Calculated properties

1. N on O's site in amorphous In-Zn oxide (In:Zn = 1:2), at an O site originally bonded to Zn at 1.95 Å, Zn at 1.98 Å, In at 2.17 Å, In at 2.28 Å: HISS (remark: a learned potential made the glass; not checked against measurements, and a related check on crystals missed; one site in one model) O vacancy filling energy relative to ½N2 (q = 0 empty, q = -1 filled, EF at the CBM, negative if exothermic) 0.91 eV, O vacancy filling energy relative to ½N2 (q = +2 empty, q = -1 filled, EF at the CBM, negative if exothermic) 2.38 eV
2. the reaction cyclo[CH2CH2CHCHCH]* → CpH* + H* on Sc/Si-terminated ScSi(010) (axes c < a < b): r²SCAN+rVV10//rev-vdW-DF2 (remark: not checked against measurements) energy change of the surface reaction, each species adsorbed on its own 0.15 eV